Q: What does r²SCAN+rVV10//rev-vdW-DF2 give for the reaction SiH2Cl2* → SiHCl2* + H* on Ru/Si-terminated CsCl-type RuSi(110) precovered with 12.3 O per nm² (0.97 nm² surface supercell) (remark: the same calculation in rev-vdW-DF2 missed its lab check on clean surfaces' barriers; the surface itself rearranges; the layer rearranges into a lower form than its reference; an adsorbed state may be short-lived; the layer has a lower arrangement that the search missed; the search may have missed a lower arrangement of the layer; may include a further rebuilding of the surface; no saddle, and the path may rise further; the top lies below the separated reactants or products)?
A: The height of the proposed path's energy maximum above the individually adsorbed products is -0.01 eV.

Q: What does rev-vdW-DF2 give for Si3H8* dissociation to SiH3SiH2* and SiH3* on the Si-terminated TaSi2(10-12) surface at a precoverage of 15.7 F nm⁻² (1.53 nm² surface supercell) (remark: this method missed its lab check on clean surfaces' barriers; the surface itself rearranges; the layer rearranges into a lower form than its reference; an adsorbed state may be short-lived; the layer has a lower arrangement that the search missed; counts from the reactant's rearranged layer; the search may have missed a lower arrangement of the layer; may include a further rebuilding of the surface; no saddle, and the path may rise further)?
A: The height of the proposed path's energy maximum above the individually adsorbed products is 3.27 eV.

Task: estimate the r²SCAN+rVV10//rev-vdW-DF2 result for the dissociation of adsorbed SiH2I2 into adsorbed SiHI2 and H on the Co-covered, Si-terminated CoSi2(111) surface (5.4 Co nm⁻²) (1.12 nm² surface supercell) (remark: the same calculation in rev-vdW-DF2 missed its lab check on clean surfaces' barriers; may include the slab's own magnetism; no saddle was found on the path).
Answer: height of the proposed path's energy maximum above the individually adsorbed products 0.85 eV and peak energy of the proposed reaction pathway with respect to the gaseous reactant -2.83 eV

Task: estimate the rev-vdW-DF2 result for O3* → O2* + O* on EtCp-precovered Ir(111) (1.2 EtCp/nm²) (1.61 nm² surface supercell) (remark: this method missed its lab check on clean surfaces' barriers; no saddle, as the path falls straight to the products).
Answer: height of the proposed path's energy maximum above the individually adsorbed products 2.10 eV and peak energy of the proposed reaction pathway with respect to the gaseous reactant -2.91 eV

Q: What does RPBE//rev-vdW-DF2 give for the reaction SiH2I2* → SiH2I* + I* on Si-terminated tetragonal WSi2(112) precovered with 8.0 Cl per nm² (1.24 nm² cell) (remark: the surface itself rearranges; the layer rearranges into a higher form than its reference, and a lower one may exist; the layer has a lower arrangement that the search missed; counts from the reactant's rearranged layer; the top may be too high, as its layer is in a higher form than the reactant's; may include a further rebuilding of the surface; no saddle, and the path may rise further)?
A: The height of the proposed path's energy maximum above the individually adsorbed products is 2.54 eV.

Q: What does RPBE//rev-vdW-DF2 give for the reaction AlH(CH3)2* → Al(CH3)2* + H* on Al-terminated γ-TiAl(110) precovered with 3.7 CH3CH(CH3)O per nm² (1.37 nm² cell) (remark: the layer rearranges into a higher form than its reference, and a lower one may exist; the search may have missed a lower arrangement of the layer; the barrier may be far too high, as the top wasn't joined to the reactant; no saddle, as the path falls straight to the products; further bonds break past the saddle)?
A: The height of the proposed path's energy maximum above the individually adsorbed products is 1.57 eV.

Q: What does optB88-vdW//rev-vdW-DF2 give for the reaction N2O* → NO* + N* on Mo(110) precovered with 10.7 O per nm² (1.12 nm² cell) (remark: the same calculation in rev-vdW-DF2 missed its lab check on clean surfaces' barriers; the layer rearranges into a higher form than its reference, and a lower one may exist; the layer has a lower arrangement that the search missed; the barrier may be far too high, as the path may not begin at the reactant's lowest pose; the barrier may be far too high, as the top wasn't joined to the reactant; no saddle, as the path falls straight to the products)?
A: The height of the proposed path's energy maximum above the individually adsorbed products is 2.92 eV.

Q: What does RPBE//rev-vdW-DF2 give for O3* → O2* + O* on Ru(10-15) with 0.6 p-cymene molecules per nm² preadsorbed (1.69 nm² cell, cymene: p-cymene) (remark: an adsorbed state may be short-lived; it may split as it lands; the search may have missed a lower arrangement of the layer; no saddle, as the path falls straight to the products; a reactant or product has no intact minimum)?
A: The height of the proposed path's energy maximum above the individually adsorbed products is 3.87 eV.